| Compound | Symmetry | System | Functional | d(Cd–S) of the most stretched bond at tensile strain ε = 19.5% [Å] | d(Cd–S) of the most stretched bond at tensile strain ε = 20% [Å] | d(Cd–S) of the most stretched bond at tensile strain ε = 20.6% [Å] | d(Cd–S) of the most stretched bond at tensile strain ε = 21.2% [Å] |
|---|---|---|---|---|---|---|---|
| CdS | P63mc | wurtzite structure, in tension along [2-1-10], other stresses relaxed | r2SCAN meta-GGA | 2.663 | 2.666 | 2.669 | 2.668 |